Crystal; Space group; Theory; Result
V4ZnC2As; P-6m2; DFT-r2SCAN; "unscreened plasma energy of free electrons 2.54 eV; least unscreened plasma energy over polarisations 2.43 eV; lowest plasmon 18.66 eV; plasmonic quality −ε1/ε2 at 633 nm 0.02; sunlight absorbed by an opaque piece 43 %; daylight through a 10 nm film 22 %"
W2Fe3Si; P63/mmc; DFT-r2SCAN; bulk modulus 237 GPa
FeCoGa; P-3m1; DFT-HSE06; computed band gap 0.0 eV
La2MoCrC3; Cm; DFT-r2SCAN; net magnetic moment 0.0 μB per atom